compound, case, theory, remark, "ε(+2/+1) − E_VBM, a-In2O3 [eV]"
O vacancy with added Cl near the amorphous HfO2/amorphous In2O3 interface, "z = 2.0 Å into amorphous HfO2, with z = 0 at interface 1", HISS, one site in one model; a metastable level in HSE06; the same calculation in HSE06 missed its lab check, 1.42